Computed values

A Ga atom (bonded to 4 O; 3.27 Å from the defect) at interstitial H (charge +1; as a hydroxyl; nearest metals Ga at 2.4 Å, In at 2.7 Å, Ga at 2.8 Å, Zn at 2.9 Å and Ga at 2.9 Å) in amorphous InGaZnO4 of low density (5.53 g/cm³) was studied in HSE06 on r2SCAN geometries (remark: such values missed their lab check; a learned potential made the glass), where its ⁷¹Ga QCC (C_Q) equals -11.7 MHz. Within HSE06 on r2SCAN geometries, a Ga atom (bonded to 4 O; 3.90 Å from the defect) at interstitial H (charge -1; as a hydroxyl; nearest metals Zn at 2.4 Å, Zn at 2.5 Å, In at 2.7 Å, Zn at 2.8 Å and Zn at 3.3 Å) in amorphous In-Ga-Zn oxide (In:Ga:Zn = 1:1:2) (remark: such values missed their lab check; a learned potential made the glass; metals trap two of the electrons, and in HSE06 such forms are almost never as stable as charge +1; includes a lasting rearrangement of the glass) is found to have a ⁷¹Ga QCC (C_Q) of -15.1 MHz.